First-principles data

compound & space group & system & theory & result \\
\hline
Nb8RhCo2Sb4 & I-42m, no. 121 & neutral rhodium on the niobium site (Rh_Nb), 30-atom cell & r²SCAN & density of states within about 0.4 eV of the Fermi energy 0.712 states/eV per atom \\
Ba4Zn3Ge & Pmm2 & neutral Zn-on-Ge antisite, 32-atom cell, from the pure elements & PBEsol & formation enthalpy 0.74 eV \\
Ga4NP3(11-20) surface & P3m1, no. 156 & 7.4 Å film & PBEsol & electron affinity (EA) 4.03 eV \\
CsPb2Cl5(100) surface & Immm, no. 71 & 8.7 Å film & PET-OMAD-S+D3(BJ) (machine-learned potential) & surface energy σ 0.34 J m⁻² \\